First-principles data

Within HSE06, Hg2BeTe3 (space group Cmc21) (temperature: 300) is found to have a HSE06 BTE lattice thermal conductivity κL in the best-conducting direction at 300 K of 1.53 W/m·K, an isotropic average of κl at 300 K in the absence of isotopic disorder (HSE06 Boltzmann transport calculation) of 1.31 W/m·K, a 4-phonon scattering normalised by total scattering for heat-transporting modes at 300 K (phonon Boltzmann equation, HSE06 hybrid DFT) of 22.5 %, a κ-weighted median phonon MFP (HSE06, BTE, 300 K) of 131.6 nm, an aa component of the lattice thermal conductivity tensor at 300 K (phonon Boltzmann equation, DFT-HSE06) of 1.13 W/m·K and a BTE-calculated LTC along the b axis at 300 K using HSE06 of 1.26 W/m·K.

SrMgCl4 (space group I41/a) was studied in r2SCAN+rVV10, where its aa component of the lattice thermal conductivity tensor at 300 K (BTE with r2SCAN force constants) equals 1.28 W/m·K, its b-axis κl at T = 300 K obtained by solving the BTE with the r²SCAN functional equals 1.28 W/m·K, its κL along c at 300 K (r2SCAN-BTE) equals 1.14 W/m·K, its phonon MFP at 50% of cumulative κL at 300 K from the Boltzmann transport equation with r2SCAN equals 9.3 nm, its average lattice thermal conductivity κL at 300 K without isotope scattering (Boltzmann transport equation, r2SCAN) equals 1.24 W/m·K and its proportion of heat-carrying phonon scattering due to four-phonon interactions in an r2SCAN BTE calculation at 300 K equals 13.0 %.

Within r2SCAN, the (111) surface of RbAu3Cd5 (space group Cmcm) (remark: perhaps lowered by a distortion) is found to have a surface energy σ of 0.54 J m-2.

The (010) surface of AgMg2InS4 (space group Cm) was studied in r2SCAN, where its E_vac − E_VBM equals 5.83 eV.

Within r2SCAN+rVV10, TiTa6Mo5 (110) (space group Cmmm) is found to have a work function of 4.05 eV.

zircon-type ScPO4 (space group I41/amd) was studied in a calculation of effective masses (r2SCAN on HSE06's structure, without spin-orbit coupling), where its electron DOS mass equals 17.80 m0, its DOS effective mass md* for holes equals 3.95 m0, its mean hole effective mass mh* equals 2.60 m0, its minimum CB to CB+1 separation ΔE_min around the CBM equals 0.00 eV, its m*e along the lightest axis equals 3.18 m0 and its effective electron mass mn* in the direction of largest mass equals 23.43 m0.

Tm(SeO3)F (space group P21/c) was studied in HSE06 (remark: 4f levels left out), where its calculated direct gap Eg^dir equals 6.01 eV and its calculated Eg (with SOC) equals 5.80 eV.

Within a fit to the RPA's screening (on r2SCAN's bands), La3Zn3Ge2SbO14 (space group P3) is found to have a range-separation parameter μ of 1.40 Å⁻¹.

ScAl2CON (space group P3m1) was studied in rev-vdW-DF2, where its total magnetic moment per atom equals 0.00 μB/atom.

Within r2SCAN, calcium scandate (CaSc2O4) (space group Pnma) is found to have an aa component of the lattice thermal conductivity tensor at 300 K (BTE with r2SCAN force constants) of 4.87 W/m·K, a b-axis κl at T = 300 K obtained by solving the BTE with the r²SCAN functional of 11.41 W/m·K, a κL along c at 300 K (r2SCAN-BTE) of 4.74 W/m·K, a phonon MFP at 50% of cumulative κL at 300 K from the Boltzmann transport equation with r2SCAN of 19.4 nm, an average lattice thermal conductivity κL at 300 K without isotope scattering (Boltzmann transport equation, r2SCAN) of 7.04 W/m·K and a proportion of heat-carrying phonon scattering due to four-phonon interactions in an r2SCAN BTE calculation at 300 K of 9.3 %.

Within r2SCAN, MnZr2Se4 (201) (space group C2/m) is found to have a work function of 4.40 eV.

Within r2SCAN with the coupling to phonons, YAuZn4 (space group P-6m2) is found to have an electronic heat capacity coefficient γel (r2SCAN functional) of 7.68 mJ/(mol K²).

Within r2SCAN+rVV10, Cd3Te2Se (space group Imm2) is found to have a G of 14 GPa and a modulus of elasticity of 38 GPa.

CuGaSeS (space group Cc) (temperature: 300, bands: hse06, carriers: electrons, doping: 19) was studied in phonons at Γ and the response to a field (r2SCAN), where its zero-frequency dielectric constant ε(0) given to AMSET equals 10.8 and its effective polar-mode energy Epo equals 34 meV.

SrMg4Ge2 (space group P42/mnm) was studied in r2SCAN, where its G equals 34 GPa and its modulus of elasticity equals 82 GPa.

ordered ZnTe0.25S0.75 (space group Pmn21) (temperature: 600, bands: hse06, carriers: holes, doping: 19) was studied in AMSET without the carriers' screening of phonons (r2SCAN's bands fitted to HSE06's, without spin-orbit coupling), where its hole mobility at 600 K (AMSET) equals 10 cm²/(V s), its μh (AMSET, 600 K, second-best axis) equals 5 cm²/(V s), its polar optical phonon (POP) fraction of intrinsic hole scattering at 600 K equals 94 %, its intrinsic hole–polar-phonon scattering rate at 600 K equals 181.7 per ps, its AMSET-calculated mobility at 600 K for a hole concentration of 10¹⁹ cm⁻³ equals 8 cm²/(V s) and its AMSET electrical conductivity at 600 K for a hole concentration of 10¹⁹ cm⁻³ equals 12 S/cm.

Cu23Ag17 (space group P1) was studied in r2SCAN, where its density equals 9.75 g cm⁻³, its decomposition energy (negative if stable) equals 115 meV per atom, its E_coh per atom equals 3.34 eV per atom and its electronic density of states at the Fermi level N(EF) equals 0.28 per eV per atom.

Au2HfIn (space group Fm-3m) was studied in the Boltzmann equation for a metal (on r2SCAN's electron-phonon coupling, with PBEsol's spin-orbit correction), where its electron mean free path λ at 300 K (r2SCAN, with any SOC correction) equals 6.5 nm, its r2SCAN electron-phonon resistivity at 300 K, SOC-corrected where applicable equals 22.26 uOhm cm, its r2SCAN square-wire resistivity ρ (w = 8 nm, T = 300 K, any SOC correction included) equals 35.2 uOhm cm, its electron transport relaxation time τtr at 300 K (Drude model, r2SCAN, incl. any SOC correction) equals 6.8 fs, its resistivity anisotropy ρ_max/ρ_min equals 1.00 and its phonon-limited electrical resistivity at 300 K in the lowest-resistivity direction equals 22.26 uOhm cm.

Within r2SCAN, SrSi6N8 (110) (space group Imm2) (remark: may be polar) is found to have a surface energy σ of 2.54 J m-2.

Within r2SCAN+rVV10, MgGa2SnN4 (space group Pc) (temperature: 300) is found to have a κL along the highest-κ direction at 300 K (r2SCAN, BTE) of 63.74 W/m·K, an average lattice thermal conductivity κL at 300 K without isotope scattering (Boltzmann transport equation, r2SCAN) of 66.35 W/m·K, a proportion of heat-carrying phonon scattering due to four-phonon interactions in an r2SCAN BTE calculation at 300 K of 2.7 %, a phonon MFP at 50% of cumulative κL at 300 K from the Boltzmann transport equation with r2SCAN of 429.3 nm, an aa component of the lattice thermal conductivity tensor at 300 K (BTE with r2SCAN force constants) of 61.90 W/m·K and a b-axis κl at T = 300 K obtained by solving the BTE with the r²SCAN functional of 56.17 W/m·K.

Mg2Pt3O8 (space group P63mc) was studied in r2SCAN, where its cell volume per atom equals 11.4 A^3/atom.

Ho5SiSe5 (space group C2/m) was studied in anisotropic Eliashberg theory in r2SCAN, where its anisotropic Eliashberg Tc (r2SCAN, with any spin-orbit correction) equals 0.0 K.

Within r2SCAN, warwickite MgGaO(BO3) (remark: without LO-TO splitting) is found to have a highest-frequency Γ mode without LO–TO splitting of 1462 cm^-1.

FeGeSbO6 (space group P42nm) was studied in r2SCAN+U, where its largest atomic magnetic moment equals 4.03 μ_B, its μ0M equals 0.00 T and its magnetic energy difference ΔE = E_other − EFM (lowest-energy other order) equals -16 meV per magnetic atom.